We ran r2SCAN on a neutral La vacancy in La2Zn3GaGe4 (P-4m2) (30-atom cell) and found that its mean outward displacement of first-shell atoms from the defect site is -0.038 Å and its largest atomic shift in the host crystal is 0.165 Å.
We ran r2SCAN on a neutral Ca-on-Mg antisite (14-fold site) in CaMg6Cu6 (P6/mmm) (39-atom cell) and found that its mean outward displacement of first-shell atoms from the defect site is 0.087 Å and its largest atomic shift in the host crystal is 0.450 Å.
When neutral sulfur on the tellurium site (S_{Te}) in SnVS3Te (#156) (24-site supercell) is calculated with r²SCAN+D3(BJ), the mean outward displacement of first-shell atoms from the defect site is -0.149 Å and the largest atomic shift in the host crystal is 0.219 Å.
When a neutral Cu-on-Ga antisite (3-fold site) in La2Cu3Ga6 (P31m) (33-atom cell) is calculated with r2SCAN, the mean outward displacement of first-shell atoms from the defect site is 0.042 Å and the largest atomic shift in the host crystal is 0.070 Å.
When a neutral Al vacancy (13-fold site) in TiCo2Al5 (I4/mmm) (32-atom cell) is calculated with PBEsol, the mean outward displacement of first-shell atoms from the defect site is -0.023 Å and the largest atomic shift in the host crystal is 0.073 Å.
We ran r2SCAN on a neutral Cu-on-Co antisite (next to 4 Co, 4 Cu and 4 Ni) in CoNiCu (P4mm) (54-atom cell) and found that its mean outward displacement of first-shell atoms from the defect site is 0.016 Å and its largest atomic shift in the host crystal is 0.052 Å.
When neutral magnesium on the cadmium site (Mg_{Cd}) (site 2 of 5) in magnesium cadmium sulfide Mg3Cd5S8 (#160) (48-site supercell) is calculated with r2SCAN, the mean outward displacement of first-shell atoms from the defect site is -0.089 Å and the largest atomic shift in the host crystal is 0.106 Å.
When a neutral vacancy on the tellurium sublattice (V_{Te}) (site 2 of 4) in ZnCd4STe4 (#8) (30-site supercell) is calculated with r2SCAN, the mean outward displacement of first-shell atoms from the defect site is -0.399 Å and the largest atomic shift in the host crystal is 0.843 Å.
We ran r2SCAN on a neutral vacancy on the antimony sublattice (V_{Sb}) in gold tin antimonide AuSnSb2 (#122) (32-site supercell) and found that its mean outward displacement of first-shell atoms from the defect site is -0.892 Å and its largest atomic shift in the host crystal is 1.119 Å.
When neutral indium on the titanium site (In_{Ti}) in Ti-In compound TiIn3 (#139) (36-site supercell) is calculated with r2SCAN, the mean outward displacement of first-shell atoms from the defect site is 0.066 Å and the largest atomic shift in the host crystal is 0.096 Å.
When a neutral vacancy on the copper sublattice (V_{Cu}) (site 2 of 2) in Yb-Cu-Al compound YbCuAl2 (#12) (36-site supercell) is calculated with PBEsol, the mean outward displacement of first-shell atoms from the defect site is -0.063 Å and the largest atomic shift in the host crystal is 0.092 Å.
We ran r2SCAN on a neutral vacancy on the nitrogen sublattice (V_{N}) (next to 3 Al and 1 In) in indium aluminum nitride In2AlN3 (#186) (48-site supercell) and found that its mean outward displacement of first-shell atoms from the defect site is 0.056 Å and its largest atomic shift in the host crystal is 0.314 Å.